Q: What does vdW-DF-cx give for the cubic CuRu₃ (111) surface (space group Pm3̄m, No. 221) (4.3 Å thick)?
A: The density of states within about 0.2 eV of the Fermi energy is 1.428 states/eV per atom, the spin polarization near the Fermi level is 21.39 % and the highest spin magnetic moment among all atomic sites is 0.297 μB.

Task: estimate the WC result for the orthorhombic Si₆VW₂ (110) surface (space group Immm, No. 71) (8.8 Å thick).
Answer: density of states within about 0.2 eV of the Fermi energy 0.554 states/eV per atom